First-principles data

Task: estimate the r2SCAN meta-GGA result for a (100) film of MnNi4Ge (about 11 Å thick (on the ordered crystal's own axes), with Fe for the outermost Ni).
Answer: net moment 1.4 μB per atom

Q: What does HSE06 hybrid DFT give for orthorhombic intermetallic Fe<sub>2</sub>CoNi<sub>3</sub> (space group No. 65)?
A: The net moment is 1.7 μB per atom.

Q: What does HSE06 hybrid DFT give for a (0 0 1) slab of monoclinic Fe<sub>3</sub>Si<sub>4</sub> (iron silicide) (space group No. 12) (t<sub>film</sub> = 13.3 Å)?
A: The net moment is 0.8 μB per atom.

Q: What does DFT (PBEsol) give for rhombohedral intermetallic CoAg<sub>2</sub>Al<sub>2</sub> (11-20) (space group No. 160) (t<sub>film</sub> = 7.0 Å)?
A: The net moment is 0.3 μB per atom.

Task: estimate the r2SCAN meta-GGA result for monoclinic intermetallic Fe<sub>2</sub>Pd<sub>3</sub>Ni (1 0 0) (space group No. 12) (t<sub>film</sub> = 3.9 Å).
Answer: net moment 1.5 μB per atom

Q: What does HSE12s give for monoclinic BaVAs<sub>2</sub>O<sub>8</sub> (space group No. 12)?
A: The net moment is 0.1 μB per atom.

Q: What does HSEsol give for the (11-20) surface of CoCu2 (space group P-6m2) (7.4 Å film)?
A: The net moment is 0.7 μB per atom.

Task: estimate the MS0 result for a sheet of VPt2S4Te2 (space group C2/m) (1 layer) (remark: doubtful).
Answer: net moment 0.1 μB per atom

Q: What does rMS-RPBEl give for the (111) face of cesium uranium bromide Cs2UBr6 (space group Fm-3m, #225) (12.7 Å film)?
A: The net moment is 0.2 μB per atom.

Q: What does TM give for CuMoO<sub>4</sub>-III (remark: not the ground state)?
A: The net moment is 0.2 μB per atom.

Q: What does r2SCAN meta-GGA give for a (10-10) film of Ta2Fe3Co (about 12 Å thick (on the ordered crystal's own axes))?
A: The net moment is 1.4 μB per atom.

Q: What does r2SCAN meta-GGA give for Cs2FeF6 (space group P-3m1)?
A: The net moment is 0.4 μB per atom.

Q: What does HISS give for a (0 0 1) slab of monoclinic AmI<sub>2</sub> (americium iodide) (space group No. 14) (t<sub>film</sub> = 15.2 Å)?
A: The net moment is 2.3 μB per atom.

Q: What does WC give for monoclinic Cs<sub>2</sub>KCr<sub>3</sub>Te<sub>6</sub> (cesium potassium chromium telluride) (space group No. 12)?
A: The net moment is 0.8 μB per atom.

Task: estimate the BEEF-vdW result for MnNiSn4 (space group I422).
Answer: net moment 0.4 μB per atom

Q: What does r2SCAN meta-GGA give for a (1 1 0) slab of cubic LiBa<sub>2</sub>RuO<sub>6</sub> (lithium barium ruthenium oxide) (space group No. 225) (t<sub>film</sub> = 11.3 Å)?
A: The net moment is 0.1 μB per atom.

Q: What does HSE06 hybrid DFT give for the (100) surface of Pt8Ni (space group I4/mmm) (8.2 Å film) (remark: doubtful)?
A: The net moment is 0.6 μB per atom.

Q: What does r2SCAN meta-GGA give for the (10-11) surface of Fe3Ga2 (space group R-3m) (4.2 Å film)?
A: The net moment is 1.6 μB per atom.

Q: What does HSE06 hybrid DFT give for a (11-20) slab of trigonal PdCo<sub>2</sub>NiGe<sub>2</sub> (palladium cobalt nickel germanide) (space group No. 156) (t<sub>film</sub> = 4.0 Å)?
A: The net moment is 0.8 μB per atom.

Task: estimate the DFT-LDA result for a (10-11) slab of trigonal EuCd<sub>2</sub>Sb<sub>2</sub> (europium cadmium antimonide) (space group No. 164) (t<sub>film</sub> = 10.7 Å).
Answer: net moment 1.4 μB per atom

Q: What does DFT (PBEsol) give for orthorhombic Co<sub>3</sub>NiAu<sub>2</sub>Cu<sub>2</sub>N<sub>2</sub> (space group No. 69)?
A: The net moment is 0.3 μB per atom.

Q: What does DFT (PBEsol) give for monoclinic intermetallic MnCoPt<sub>2</sub>Ni<sub>2</sub> (1 1 0) (space group No. 10) (t<sub>film</sub> = 13.7 Å)?
A: The net moment is 1.1 μB per atom.

Task: estimate the DFT (PBEsol) result for trigonal intermetallic IrCo<sub>4</sub>Pt (11-20) (space group No. 164) (t<sub>film</sub> = 7.8 Å).
Answer: net moment 1.3 μB per atom

Q: What does HSE06 hybrid DFT give for orthorhombic intermetallic Fe<sub>3</sub>Ni<sub>2</sub> (1 0 0) (space group No. 53) (t<sub>film</sub> = 8.0 Å)?
A: The net moment is 2.2 μB per atom.